At the BEEF-vdW on rescaled rev-vdW-DF2 geometries level, penetration of atomic oxygen into the silicon-terminated (021) surface of ZrSi2 (cell axes with c < a < b, adsorbed O at 4.9 nm⁻² (3/cell), least-bound atom only, rest left on the surface, inward from its best surface site to its best site in the top 2.58 Å) (remark: not checked against measurements) shows an overall classical barrier height (ZPE excluded) of 1.90 eV.